Computed values

[optB88-vdW//rev-vdW-DF2] reaction MoCp(CO)2(NO)* → Mo(CO)2(NO)* + (Cp)* on Mo(110) precovered with 1.7 (Cp) per nm², 1.75 nm² cell (remark: the same calculation in rev-vdW-DF2 missed its lab check on clean surfaces' barriers; the barrier may be too high, as the path starts above the reactants' lowest state): ETS relative to the gas-phase reactant = -3.25 eV
[RPBE//rev-vdW-DF2] SiBr3CH3* → SiBr2CH3* + Br* on the Si-terminated TaSi2(10-12) surface: ETS relative to the gas-phase reactant = 0.93 eV
[r²SCAN+rVV10//rev-vdW-DF2] reaction O2* → 2 O* on Ru(0001) precovered with 1.3 dmbd per nm², 1.59 nm² cell, dmbd: 2,3-dimethylbutadiene (remark: the same calculation in rev-vdW-DF2 missed its lab check on clean surfaces' barriers; any barrier to entering the layer is left out): ETS relative to the gas-phase reactant = -2.19 eV
[RPBE//rev-vdW-DF2] splitting of surface-bound Si2Cl6 into 2 surface-bound SiCl3 fragments on silicon-terminated CoSi2(111) (remark: only an estimate, as no saddle converged): ETS relative to the gas-phase reactant = 2.45 eV
[r²SCAN+rVV10//rev-vdW-DF2] CH3CH(CH3)OH(ads) → CH3CH(CH2)OH(ads) + H(ads) on Ir(111) at a F precoverage of 11.6 nm⁻², 1.03 nm² cell (remark: the same calculation in rev-vdW-DF2 missed its lab check on clean surfaces' barriers; any barrier to entering the layer is left out): ETS relative to the gas-phase reactant = -2.26 eV
[RPBE//rev-vdW-DF2] the reaction Si(CH3)3(N(C(CH3)(NCH(CH3)2))(CH(CH3)2))* → iPr-amd* + Si(CH3)3* on Co(0001), iPr-amd: N,N'-diisopropylacetamidinate: ETS relative to the gas-phase reactant = 3.82 eV
[r²SCAN+rVV10//rev-vdW-DF2] SiI3N(CH3)2(ads) → N(CH3)2(ads) + SiI3(ads) on Mo3Si(110) with Si termination (remark: the same calculation in rev-vdW-DF2 missed its lab check): ETS relative to the gas-phase reactant = -1.00 eV
[RPBE//rev-vdW-DF2] (CH3)2NNH2* → N(CH3)2* + NH2* on Cu(111): ETS relative to the gas-phase reactant = 1.04 eV
[RPBE//rev-vdW-DF2] CH3Cl* → CH3* + Cl* on the Si-terminated NbSi2(10-12) surface: ETS relative to the gas-phase reactant = 0.86 eV
[r²SCAN+rVV10//rev-vdW-DF2] AlH(CH3)2* → AlH(CH3)* + CH3* on Al/Ir-terminated IrAl(110) (remark: the same calculation in rev-vdW-DF2 missed its lab check; it probably has a faster way to split): ETS relative to the gas-phase reactant = -2.95 eV
[rev-vdW-DF2] the reaction Cu(dmap)2* → Cu(CH3N(CH3)CH2CH(CH2)O)(dmap)* + H* on Al-terminated θ-CuAl2(001) precovered with 15.9 Al per nm², 1.83 nm² cell, dmap: 1-dimethylamino-2-propoxide (remark: this method missed its lab check on clean surfaces' barriers; the surface itself rearranges; only an estimate, as no saddle converged): ETS relative to the gas-phase reactant = -2.22 eV, change in transition-state energy from the clean surface, with both energies relative to the gas = 0.77 eV
[r²SCAN+rVV10//rev-vdW-DF2] the reaction SiH3CH3* → SiH2CH3* + H* on Si-terminated tetragonal MoSi2(112) precovered with 14.5 F per nm², 1.24 nm² cell (remark: the same calculation in rev-vdW-DF2 missed its lab check on clean surfaces' barriers; the layer has a lower arrangement that the search missed; the surface itself rearranges; the layer rearranges into a higher form than its reference, and a lower one may exist; may include a further rebuilding of the surface): ETS relative to the gas-phase reactant = 0.50 eV
[rev-vdW-DF2] CH3NH2(ads) → CH3(ads) + NH2(ads) on RuAl(100) with Al termination (remark: this method missed its lab check): ETS relative to the gas-phase reactant = 0.69 eV
[RPBE//rev-vdW-DF2] loss of hydrogen from SiH3N(C(CH3)(NCH3))(CH3)* to form SiH2N(C(CH3)(NCH3))(CH3)* and H* on the Si-terminated (111) facet of NiSi2 (remark: it probably has a faster way to split): ETS relative to the gas-phase reactant = 0.52 eV
[optB88-vdW//rev-vdW-DF2] decomposition of surface-bound N2H4 to surface-bound NH2NH and H on Rh(111) with 2.0 coadsorbed CH2CHCH2 per nm², 1.01 nm² cell (remark: the same calculation in rev-vdW-DF2 missed its lab check on clean surfaces' barriers; any barrier to entering the layer is left out): ETS relative to the gas-phase reactant = -0.45 eV
[RPBE//rev-vdW-DF2] reaction Ni(CH2CHCH2)(Cp)* → Ni(cyclo[CCHCHCHCH])(CH2CHCH2)* + H* on Al/Ni-terminated NiAl(110): ETS relative to the gas-phase reactant = 1.50 eV